DFT results

[PBEsol] In4GaSb3P2 (Imm2): energy of mixing ΔE_mix (reference states: In4GaP5 and In4GaSb5, both in space group Imm2) = 23.48 meV atom⁻¹